Simulation summary

Calculations on one Hf atom on substrate-free monolayer 1H-MoSe2 with a Mo-centred vacancy complex that includes all six Se neighbours, three from each face with r2SCAN+rVV10 (remark: not checked against measurements; the empty opening is metastable; leaving the opening costs more) yield an activation energy for penetration of the sheet from its lowest-energy site of 0.40 eV.